According to LAK, ordered Hf₀.₂₅Zr₀.₂₅Ti₀.₅O₂ [C2/m, #12] (-0.5% isotropic strain within the (100) plane) has a calculated band gap of 2.6 eV.